Computed values

Al(CH3CH(CH2)CH3)3 adsorbed on Al-terminated RuAl(100) precovered with 1.9 (EtCp) per nm², cell cross-section 1.61 nm^2 | rev-vdW-DF2 (remark: the layer rearranges into a lower form than its reference) | longest Al-C bond length within the adsorbate: 2.01 Å | longest C-C bond length within the adsorbate: 1.54 Å
Al(CH3CH(CH2)CH3)3 adsorbed on Al/Ni-terminated NiAl(110) precovered with 1.2 iPr-amd per nm², 1.64 nm² cell, iPr-amd: N,N'-diisopropylacetamidinate | rev-vdW-DF2 (remark: it may split as it lands) | longest Al-C bond length within the adsorbate: 2.00 Å | longest C-C bond length within the adsorbate: 1.54 Å